Simulation summary

formula & case & functional & remark & ¹¹⁵In C_Q [MHz] & quadrupolar asymmetry parameter η$_Q$ \\
\hline
amorphous form of In$_2$O$_3$ & In atom (bonded to 5 O; to 6 O without the defect; 2.71 Å from the defect) at interstitial H (charge -1; as a hydroxyl; nearest metals In at 2.6 Å, In at 2.7 Å, In at 2.8 Å, In at 2.8 Å and In at 3.1 Å) & DFT-r2SCAN & such values missed their lab check, which had only other elements; a learned potential made the glass; it may ionize in a larger cell; metals trap two of the electrons, and in HSE06 such forms are almost never as stable as charge +1; includes a lasting rearrangement of the glass & 357 & 0.71 \\